Compound	Space group	System	Method	Result
SeS2	P1	-	HSE06+D3	volume 30.4 Å³ per atom
monoclinic CaGe2O5	-	-2% uniaxial strain along [010]	HSE	calculated smallest direct gap 4.769 eV
AlB2N3	Cmc21	at 4 GPa	GGA-PBEsol	volume 7.1 Å³ per atom
Mg4BiPN6	Cm	-	GGA-PBEsol	bulk modulus 126 GPa